MACE-MPA-0 (machine-learned potential) gives BaRu2O6 (space group P-31m) a formation energy from the elements of -1.61 eV atom⁻¹.

PBEsol+D3(BJ) predicts that In2Ga4PSb5 (space group P3m1) has a formation energy from the elements of -0.01 eV atom⁻¹.

SevenNet-0 (machine-learned potential) gives MgInAl (space group P4/nmm) (remark: doubtful: it relaxed to a cell whose proportions differ from the given one's by over 8%) a formation energy from the elements of -0.01 eV atom⁻¹.

DFT (r2SCAN) gives LaFeCoB2 (space group I-4m2) a formation energy from the elements of -0.34 eV atom⁻¹.

DFT (r2SCAN) gives Hf2Ti2CrN4 (space group Cm) (remark: doubtful) a formation energy from the elements of -1.54 eV atom⁻¹.

BLYP predicts that Y4RuIr2 (space group R-3m) (remark: doubtful: it includes the strain energy of another functional's geometry) has a formation energy from the elements of -0.84 eV atom⁻¹.

DFT (PBEsol) predicts that Ca2CuFeO3Se (space group P4/nmm) has a formation energy from the elements of -1.83 eV atom⁻¹.

MACE-MPA-0 (machine-learned potential) gives LaNi2SbN (space group Cmcm) a formation energy from the elements of -0.67 eV atom⁻¹.

DFT (r2SCAN) gives Ca2Al2O5 (space group Ima2) a formation energy from the elements of -3.35 eV atom⁻¹. Experimentally, Ca2Al2O5 (phase not stated) has a formation enthalpy of -3.39 eV/atom (298 K).

MACE-MPA-0 (machine-learned potential) gives WIrCo2 (space group Cmcm) a formation energy from the elements of -0.19 eV atom⁻¹.

DFT (PBEsol) predicts that ScAgF4 (space group P21/c) has a formation energy from the elements of -2.90 eV atom⁻¹.

DFT (r2SCAN) gives Cd4ZnSe2S2Te (space group C2) a formation energy from the elements of -0.72 eV atom⁻¹.

PET-OMAD-S (machine-learned potential) predicts that michenerite (PdBiTe) has a formation energy from the elements of -0.36 eV atom⁻¹.

DFT (PBEsol) predicts that Zr4NiPtGe2Si2 (space group Cm) has a formation energy from the elements of -1.00 eV atom⁻¹.

DFT (PBEsol) predicts that Sc4PdNi2Zn (space group R-3m) has a formation energy from the elements of -0.55 eV atom⁻¹.

rSCAN predicts that Pb6Se5Te (space group P-3m1) (remark: doubtful: it includes the strain energy of another functional's geometry) has a formation energy from the elements of -0.65 eV atom⁻¹.